Computed values

With r2SCAN+rVV10, we obtain for one lanthanum and one selenium atom with their lattice sites swapped in rock-salt LaSe (charge: 0) (remark: ends as another defect, in which an exchanged atom lies far from the site that it was given) a formation energy of a close antisite pair of 9.42 eV.
Calculations on one boron and one tungsten atom with their lattice sites swapped in hR24-WB3 (charge: 0) with DFT (r2SCAN) (remark: ends as another defect, in which an exchanged atom lies far from the site that it was given) yield a formation energy of a close antisite pair of 5.59 eV.